* a-InGaZnO4 obtained at a quenching rate of 270 K ps⁻¹, O atom (bonded to 2 In and 1 Zn at 1.88 to 2.10 Å), defect-free, melt-quenched sample 8: LAK on r2SCAN geometries (remark: such values missed their lab check; a learned potential made the glass) ¹⁷O quadrupolar coupling constant C_Q 3.91 MHz